According to r²SCAN+rVV10, a free-standing (0001) La2O3 slab (hexagonal, P-3m1) comprising 6 cation layers (indexed on a 3.9 × 3.9 × 6.1 Å cell, 2×2 cell, bare, doped with 1 Hf for La and 1 N for O per 53 Å² cell, dopants in the middle layers) (remark: not checked against measurements) has a solution energy (taking up monoclinic HfO2 and NH3 and giving off hexagonal La2O3 and H2O) of 3.826 eV per Hf and a magnitude of the change on doping in the vacuum-level step of 0.31 eV.